First-principles data

crystal  space group  system  theory  remark  result
β-Ga2O3  C2/m  K on Ga's site, charge +1, spin 3/2, on the Ga site with 4 O at a mean 1.84 Å, about C1 symmetry, nucleus: O with 2 Ga at 1.87 to 1.94 Å and 1 K at 2.35 Å, 3.84 Å from the atom with the most spin  PBEsol on HSE06 geometries  a lower, rearranged state exists  isotropic ¹⁷O hyperfine constant A$_{iso}$ -15.0 MHz; ¹⁷O anisotropic HFCC A$_{aniso}$ (A∥ = A$_{iso}$ + 2A_aniso) -29.3 MHz; eQV_zz/h at the ¹⁷O nucleus -8.16 MHz; atomic spin population (Voronoi partitioning) 0.593 electrons
m-HfO$_2$  -  $\mathrm{C_{O}}$–$\mathrm{La_{Hf}}$ complex, charge +2, spin 1/2, on the O site with 3 Hf at a mean 2.08 Å, about C1 symmetry, nucleus: O with 3 Hf at 2.05 to 2.21 Å and 1 La at 2.44 Å, 2.94 Å from the atom with the most spin  r2SCAN on HSE06 geometries  in a test radical the isotropic part was over 25% off the all-electron value  isotropic ¹⁷O hyperfine constant A$_{iso}$ -9.78 MHz; ¹⁷O anisotropic HFCC A$_{aniso}$ (A∥ = A$_{iso}$ + 2A_aniso) -3.49 MHz
monoclinic ZrO2  P21/c  C on O's site next to Hf on Zr's site, charge +1, spin 1/2, on the O site with 3 Zr at a mean 2.09 Å, about C1 symmetry, nucleus: O with 3 Zr at 2.05 to 2.15 Å, 2.75 Å from the atom with the most spin  PBEsol on HSE06 geometries  -  isotropic ¹⁷O hyperfine constant A$_{iso}$ -5.34 MHz; ¹⁷O anisotropic HFCC A$_{aniso}$ (A∥ = A$_{iso}$ + 2A_aniso) -4.06 MHz; atomic spin population (Voronoi partitioning) 0.034 electrons
corundum (Al$_2$O$_3$)  -  $\mathrm{F_{O}}$–$\mathrm{Y_{Al}}$ complex, charge 0, spin 1/2, about C1 symmetry, nucleus: O with 4 Al at 1.85 to 1.96 Å, 3.53 Å from the atom with the most spin  PBEsol on HSE06 geometries  this charge is never the stable one  isotropic ¹⁷O hyperfine constant A$_{iso}$ -72.6 MHz; ¹⁷O anisotropic HFCC A$_{aniso}$ (A∥ = A$_{iso}$ + 2A_aniso) -3.99 MHz; eQV_zz/h at the ¹⁷O nucleus 1.73 MHz; atomic spin population (Voronoi partitioning) 0.043 electrons
low quartz (SiO$_2$)  -  point defect $\mathrm{Te_{O}}$, charge +1, spin 1/2, about C1 symmetry, nucleus: O with 2 Si at 1.63 Å, 3.11 Å from the atom with the most spin  DD-PBE0 on HSE06 geometries  -  isotropic ¹⁷O hyperfine constant A$_{iso}$ -28.2 MHz; ¹⁷O anisotropic HFCC A$_{aniso}$ (A∥ = A$_{iso}$ + 2A_aniso) -4.67 MHz; eQV_zz/h at the ¹⁷O nucleus -5.28 MHz; atomic spin population (Voronoi partitioning) 0.048 electrons
rutile TiO$_2$  -  point defect $\mathrm{Ni_{Ti}}$, charge +2, spin 1, about Cs symmetry, nucleus: O with 1 Ni at 1.87 Å and 2 Ti at 1.93 to 2.10 Å, 2.6 Å from the atom with the most spin  DD-PBE0 on HSE06 geometries  a lower, rearranged state exists; the ground state is unsure  isotropic ¹⁷O hyperfine constant A$_{iso}$ -4.82 MHz; ¹⁷O anisotropic HFCC A$_{aniso}$ (A∥ = A$_{iso}$ + 2A_aniso) 3.08 MHz; eQV_zz/h at the ¹⁷O nucleus -7.62 MHz; atomic spin population (Voronoi partitioning) 0.058 electrons
ZrHfO$_4$  Pc  $\mathrm{Al_{Hf}}$–$\mathrm{La_{Zr}}$ complex, polar orthorhombic phase, Hf and Zr in alternate (001) planes, charge -1, spin 1/2, about C1 symmetry, nucleus: O with 2 Zr at 2.05 to 2.16 Å and 1 Hf at 2.12 Å, 4.57 Å from the atom with the most spin  r2SCAN on HSE06 geometries  this charge is never the stable one; in a test radical the isotropic part was over 25% off the all-electron value  isotropic ¹⁷O hyperfine constant A$_{iso}$ -3.21 MHz; ¹⁷O anisotropic HFCC A$_{aniso}$ (A∥ = A$_{iso}$ + 2A_aniso) -3.48 MHz
wurtzite ZnO  P6$_3$mc  $\mathrm{Cu_{Zn}}$–$\mathrm{Li_{Zn}}$ complex, charge 0, spin 1, about Cs symmetry, nucleus: O with 1 Cu at 1.92 Å and 3 Zn at 1.98 to 2.00 Å, 1.92 Å from the atom with the most spin  r2SCAN on HSE06 geometries  in a test radical the isotropic part was over 25% off the all-electron value  isotropic ¹⁷O hyperfine constant A$_{iso}$ -8.73 MHz; ¹⁷O anisotropic HFCC A$_{aniso}$ (A∥ = A$_{iso}$ + 2A_aniso) 4.49 MHz